Simulation summary

1. palladium (Pd), biaxially strained by +1.5% in the (111) plane: TPSS ρ_0λ within the basal plane 4.696 10⁻¹⁶ Ω m², ρ × λ parallel to the c axis 3.654 10⁻¹⁶ Ω m², E(ε) − E(0) 5.835 meV atom⁻¹, mean in-plane stress (negative in compression) 4.070 GPa
2. Hf3CdN4 (Pm-3m): PET-MAD-S 1.6 (machine-learned potential) (remark: without LO-TO splitting) top zone-centre optical mode 542 cm⁻¹